{"formula": "orthorhombic LiGaZrSn2Ta2O13", "sg": "C2221", "xc": "HSE06", "average volume per atom [Å³/atom]": 11}
{"formula": "sodalite-type ZnO", "xc": "the study of doping limits (r²SCAN, against HSE06's band edges)", "p-type Fermi-level pinning energy above the valence-band maximum [eV]": 0.00, "E_CBM − E_pin for n-type doping [eV]": -1.65}
{"formula": "orthorhombic CuGe2N3", "sg": "Cmc21", "xc": "DD-RSH-CAM with spin-orbit coupling", "calculated band gap [eV]": 3.3}
{"formula": "trigonal ZnB3N3Te", "sg": "P-3", "xc": "G0W0 with spin-orbit coupling", "calculated band gap [eV]": 1.9}
{"formula": "tetragonal Pd5Be4P", "sg": "P4/mmm", "xc": "GGA-PBEsol", "net spin moment [μ_B/atom]": 0.0}
{"formula": "tetragonal HfTa2C3", "sg": "P4/nmm", "xc": "r²SCAN", "mass per unit volume [g cm⁻³]": 13.84, "energy above the convex hull of competing phases [meV/atom]": 27, "cohesion energy [eV/atom]": 8.34, "D(EF) [per eV per atom]": 0.28}
{"formula": "Cs2MgBr2Cl2", "sg": "I4/mmm", "xc": "TDDFT on the F centre (PBE0, in an embedded cluster)", "TDDFT ⟨E_abs⟩ of the F center [eV]": 2.82, "TD-DFT energy of the lowest component of the F-centre absorption band [eV]": 2.24, "F-centre absorption band splitting by time-dependent density functional theory [eV]": 0.89}
{"formula": "B20 CoSi", "sg": "P213", "xc": "r²SCAN+rVV10", "net spin moment [μ_B/atom]": 0.0}
{"formula": "trigonal CsSc3Zr2N6", "sg": "P-3m1", "xc": "r²SCAN", "ΔHf [eV/atom]": -1.8}
{"formula": "cubic Ba8BiZn4W3O24", "sg": "Pm-3m", "xc": "r²SCAN", "net spin moment [μ_B/atom]": 0.0}
{"formula": "hexagonal Hf5Ir3B", "sg": "P63/mcm", "xc": "GGA-PBEsol", "net spin moment [μ_B/atom]": 0.0}
{"formula": "tetragonal LiTlI4", "sg": "I-4", "xc": "HSE06", "calculated minimum vertical gap between the valence and conduction bands [eV]": 2.14}